Simulation summary

compound	symmetry	case	method	remark	result
trigonal magnesium manganese iodide (Mg2MnI6)	P-31m, trigonal	-	r2SCAN+rVV10	-	highest spin magnetic moment among all atomic sites 4.631 Bohr magnetons
(111)-oriented Cu3Au-type Pt3Sn surface	-	11.6 Å film	r2SCAN+SOC	-	workfunction 5.15 eV
rhombohedral Ba2BiO6Ta	-	Be substituting for Bi (BeBi), 1 in 4	r2SCAN+D3(BJ)-ATM	doubtful	total magnetization of the cell 0.407 Bohr magnetons; highest spin magnetic moment among all atomic sites 0.021 Bohr magnetons
monoclinic molybdenum silicide (Mo5Si3)	C2/c, monoclinic	Cu substituting for Si (CuSi) (next to 8 Mo and 2 Si), 1 in 12	r2SCAN+rVV10	-	substitutional energy 1.15 eV
trigonal Ga9S3Se5Te	P31m, trigonal	middle pair	SCAN	doubtful: it includes the strain energy of another functional's geometry	E(pair) − E(isolated defects) -0.004 eV
(11-20)-oriented rhombohedral Co-Ni-Cu compound Co4NiCu2 surface	R-3m, rhombohedral	6.2 Å film	DFT (r2SCAN)	-	calculated band gap 0.00 eV
trigonal cesium yttrium manganese bromide (CsYMnBr6)	P312, trigonal	(11-20) surface, 10.5 Å film	EV93	-	highest spin magnetic moment among all atomic sites 4.471 Bohr magnetons
trigonal cadmium zinc sulfide (Cd3ZnS4)	P3m1, trigonal	As substituting for S (AsS) (site 5 of 8), 1 in 24	r2SCAN+D4	-	total magnetization of the cell 1 Bohr magnetons; highest spin magnetic moment among all atomic sites 0.335 Bohr magnetons
orthorhombic gadolinium vanadium oxide (GdVO3)	Pnma, orthorhombic	(001) surface, 7.9 Å film	DFT (PBEsol)	not the ground state	density of electronic states g(E) within roughly 0.2 eV on either side of the Fermi level 0.584 states/eV per atom; degree of spin polarisation around EF 47.00 %; highest spin magnetic moment among all atomic sites 6.870 Bohr magnetons
tetragonal MoO4Sr	-	Rh substituting for Mo (RhMo), 25% Rh	DFT (r2SCAN)	-	total magnetization of the cell 1 Bohr magnetons; highest spin magnetic moment among all atomic sites 0.382 Bohr magnetons
tetragonal barium palladium gold antimonide (Ba2Pd4AuSb3)	P-4m2, tetragonal	-	vdW-DF2	-	density of electronic states g(E) within roughly 0.4 eV on either side of the Fermi level 0.497 states/eV per atom
V5MnRu6	Cmmm	-	hybrid DFT (HSE06)	not the ground state	density of electronic states g(E) within roughly 0.4 eV on either side of the Fermi level 0.494 states/eV per atom; degree of spin polarisation around EF 67.19 %; highest spin magnetic moment among all atomic sites 4.081 Bohr magnetons
HgZn4S3Se2	Imm2	(100) surface, 7.9 Å film	HISS+SOC	-	calculated band gap 2.83 eV
hcp Ag	P63/mmc	Sb substituting for Ag, 2.08% Sb	DFT (r2SCAN)	-	density of electronic states g(E) within roughly 0.4 eV on either side of the Fermi level 0.257 states/eV per atom
(100)-oriented monoclinic Hf-Co-Sn compound Hf2CoSn surface	P21/m, monoclinic	10.9 Å film	DFT (PBEsol)	-	workfunction 4.29 eV
rhombohedral magnesium cadmium telluride (Mg4CdTe5)	R3m, rhombohedral	(11-20) surface, 6.8 Å film	SCAN	doubtful: it includes the strain energy of another functional's geometry	surface formation energy 0.39 J/m^2
Pt5Zn2Al	Pbam	(100) surface, 8.1 Å film	r2SCAN+SOC	doubtful: it includes the strain energy of another functional's geometry	surface formation energy 1.95 J/m^2
hexagonal La-Pd-Ga compound LaPdGa	P-6m2, hexagonal	In substituting for Ga (InGa), 1 in 12	optB88-vdW	doubtful: it includes the strain energy of another functional's geometry	substitutional energy 0.45 eV
SrZnOTe	Cmc21	-	r2SCAN+rVV10	-	CBM effective mass 0.22 m_0
post-perovskite GeMgO3	-	Ru substituting for Ge (RuGe), 1 in 6	DFT (PBEsol)	doubtful: differences from other cells or methods may come from unequal k-meshes, smearings or other settings	highest spin magnetic moment among all atomic sites 1.138 Bohr magnetons
cubic Ag-Sn compound Ag7Sn	Fm-3m, cubic	neutral Sn vacancy defect (VSn), 32-atom cell, Sn-rich	DFT (r2SCAN)	-	E_f 0.99 eV
cubic calcium hafnium selenide (Ca6HfSe8)	Fm-3m, cubic	-	DFT (r2SCAN)	-	calculated band gap 2.30 eV
tetragonal magnesium tin selenide (Mg3SnSe4)	I-42m, tetragonal	(100) surface, 9.2 Å film	PET-MAD-S 1.6 (machine-learned potential)	-	surface formation energy 0.79 J/m^2
(001)-oriented orthorhombic Ru-Pd-Ga compound Ru5PdGa6 surface	Immm, orthorhombic	12.7 Å film	hybrid DFT (HSE06)	doubtful: it includes the strain energy of another functional's geometry	surface formation energy 2.09 J/m^2
MgPtPd2	P4/mmm	Cu substituting for Pd, 1 in 16	mBEEF	-	density of electronic states g(E) within roughly 0.4 eV on either side of the Fermi level 0.765 states/eV per atom
trigonal GaIn5S2Se4	P3m1, trigonal	P substituting for S (PS) (site 2 of 2), 1 in 6	rVV10	doubtful	total magnetization of the cell 0.250 Bohr magnetons; highest spin magnetic moment among all atomic sites 0.076 Bohr magnetons
TiSiO4	-	(010) film, about 9 Å thick (on the ordered crystal's own axes), with S for the outermost O	DFT (PBEsol)	-	conduction band minimum below the vacuum level 5.86 eV
orthorhombic Au-In compound Au2In	Cmc21, orthorhombic	-	r2SCAN-L	-	density of electronic states g(E) within roughly 0.2 eV on either side of the Fermi level 0.294 states/eV per atom
SrMgH4	Cmc21	(010) surface, 6.6 Å film	PBEsol+D3(BJ)	doubtful: it includes the strain energy of another functional's geometry	surface formation energy 0.59 J/m^2
rhombohedral Rb-K-Au-Bi compound Rb2KAu3Bi2	R-3m, rhombohedral	Se substituting for Bi (SeBi), 1 in 8	DFT (LDA)	doubtful	substitutional energy -0.60 eV
Ti2VO6	P42/mnm	neutral O vacancy (site 2 of 2), 36-atom cell, from the pure elements	DFT (r2SCAN)	doubtful: it includes the strain energy of another functional's geometry	E_f 3.66 eV
tetragonal gallium aluminum antimonide (GaAlSb2)	P-4m2, tetragonal	neutral Sb vacancy defect (VSb) (next to 2 Al and 2 Ga), 48-atom cell, from the pure elements	DFT (r2SCAN)	-	E_f 3.64 eV